DFT results

| Compound | System | Theory | Remark | Result |
|---|---|---|---|---|
| amorphous SiO2 with 4.1 OH/nm² | band of the Si-O stretch of OH bonded to Si (mixed with the motion of the slab's own bonds; the lower in wavenumber of 2 such; one mode per cell) at the reacting site before the step O-H* + (O)2Hf(C5H5)(NMe2)* → (O)3Hf(C5H5)* + HNMe2 (earlier: HfCp(NMe2)3 binds at O-H and loses NMe2 as HNMe2, then the grafted group loses NMe2 as HNMe2 to another O-H), supercell cross-section 1.5 nm² | rev-vdW-DF2 | one small patch, and a learned potential made the glass | mean length of the stretching bonds 1.638 Å |
| amorphous indium gallium zinc oxide with an atomic ratio of In:Ga:Zn = 1:3:6 | O atom (bonded to 1 Ga and 2 Zn; 3.31 Å from the defect) at an O vacancy with one H 4.2 Å away (charge -1; as H on metal; the missing O was bonded to 1 Ga and 3 Zn; the metals nearest to the vacant site are Zn at 1.4 Å, Zn at 1.4 Å, Zn at 1.6 Å, Zn at 3.4 Å and Zn at 3.4 Å) | r2SCAN | such values missed their lab check; a learned potential made the glass; metals trap two of the electrons, and in HSE06 such forms are almost never as stable as charge +1 | quadrupole coupling C_Q of ¹⁷O 5.32 MHz; field-gradient asymmetry η 0.40 |
| the reaction SiClI* → SiCl* + I* on Sc/Si-terminated ScSi(010) (axes c < a < b) | - | harmonic transition-state theory on rev-vdW-DF2 | this method missed its lab check on barriers; a bond is so stretched that an adsorbate may be little more than its pieces | log10 of the backward rate constant in s⁻¹ (300 °C, per site at unit coverages) -2.3 |
| a shorted capacitor of tetragonal (P4mm) PbTiO3 (001) between Rh(001) electrodes | 16 cation planes thick, ending in TiO2 below and PbO above, fcc Rh strained to fit the film, abrupt single-domain model, polarized away from the top interface | r2SCAN+rVV10 | not checked against measurements; carriers spilled into the film in r2SCAN+rVV10, so barriers and fields reflect a pinned band edge, not the interface | out-of-plane electric field in the film (negative if it opposes the polarization) -4.4 MV/cm |
| β-Si3N4(0001) with surface densities of 6.0 NH2/nm² and 6.0 NH/nm² | etch step F2(g) → 2 F (near the surface, with no covalent bond to it), with none of the surface's bonds parted, where those two aren't free atoms, but lie 2.0 Å apart as the molecule's anion (the first reaction of F2 near the Si-N back bond of (*N)2SiF2; once the site has reacted with 1 HF; the site also has a dative bond to *NH2), 1.50 nm^2 surface supercell | RPBE//r2SCAN+rVV10 | not checked against measurements; its electronic state is in doubt; the gas has taken charge in one state, which semilocal DFT tends to put too low | reaction energy (from the separated reactants to the product) -1.24 eV |
| (001) face of bare monoclinic HfO2 | ordered monolayer of the phosphonic acid C6H2F5O3P (R-PO(OH)2 → RPO3H* + H*, R = pentafluorophenyl, H* on a surface anion), 2.53 molecules/nm², 2 per cell | rev-vdW-DF2 | not checked against measurements; the surface may rebuild to a lower form; protons moved, so the layer isn't quite the equation's product; includes a rearrangement of the surface | reaction energy per molecule (from the uncoated surface and the gas, negative if favourable) -4.15 eV; reaction energy per area (from the uncoated surface and the gas, negative if favourable) -10.5 eV/nm² |
| Mo(110) (clean surface) | surface Mo atom (bonded to 10 Mo, and to N and Si of the adsorbate; 0.1 Å above the adsorbate-free surface's top heavy atom) beside reacted SiH3(NEt2) (split into C4H11NSi (on Mo) and 2 × H (on Mo)), 0.89 nm⁻² coverage | PBEsol ΔSCF on r2SCAN+rVV10 geometries | its lab check passed, but had no case like this; other products may be lower | core-level Mo 3d5/2 binding energy (from the Fermi level, calibrated to one measured line) 227.87 eV; core-level Mo 3d5/2 binding-energy shift (relative to the substrate's own line) -0.03 eV |
| ferroelectric o-phase (Pca21) Hf0.5Zr0.5O2 (001) layer between two grounded W (110) contacts | 8 cation planes thick, ordered alloy, bcc W strained to the oxide's in-plane lattice, abrupt single-domain model, P relative to fluorite (cubic), top W electrode with its interface plane replaced by Pt, P toward the top interface | r2SCAN+rVV10 | not checked against measurements; an electrode reconstructed | out-of-plane electric field in the film (negative if it opposes the polarization) 8.0 MV/cm |